RhO(PO₄) (space group C2/c) by r2SCAN meta-GGA → nearest-neighbour P–O distance 1.54 Å, nearest-neighbour Rh–O distance 1.85 Å
Y₂Bi₄S₉ (space group P3̄c1) by r²SCAN+rVV10 → nearest-neighbour Y–S distance 2.71 Å, nearest-neighbour Bi–S distance 2.77 Å
Fr₂KMoCl₆ (space group Fm3̄m) by r²SCAN+U+rVV10 → nearest-neighbour Mo–Cl distance 2.47 Å, nearest-neighbour K–Cl distance 2.93 Å, nearest-neighbour Fr–Cl distance 3.83 Å
ZrAuIn (space group P6₃/mmc) by r2SCAN meta-GGA → nearest-neighbour Au–In distance 2.73 Å, Zr–Zr nearest-neighbor distance 3.11 Å